Calculated properties

[r2SCAN+U shifted to the HSE06 gap] SrPb2CrF8 (P-1): refractive index at long wavelengths = 1.66, electronic permittivity = 2.76, refractive index at 589 nm = 1.68, birefringence at long wavelengths = 0.009, birefringence at 589 nm = 0.009, Abbe number = 42
[r2SCAN shifted to the HSE06 gap] WZn2CaN4 (Pmn2_1): refractive index at long wavelengths = 2.40, electronic permittivity = 5.75, refractive index at 589 nm = 2.50, birefringence at long wavelengths = 0.016, birefringence at 589 nm = 0.025, Abbe number = 18
[r2SCAN+rVV10 shifted to the HSE06 gap] C10H13BrO4S (P-1): refractive index at long wavelengths = 1.70, electronic permittivity = 2.88, refractive index at 589 nm = 1.72, birefringence at long wavelengths = 0.082, birefringence at 589 nm = 0.095, Abbe number = 41
[r2SCAN+rVV10 shifted to the HSE06 gap] CaSr4Te5 (I4/mmm): refractive index at long wavelengths = 2.35, electronic permittivity = 5.52, refractive index at 589 nm = 2.52, birefringence at long wavelengths = 0.001, birefringence at 589 nm = 0.002, onset of direct absorption at 1 per μm = 3.19 eV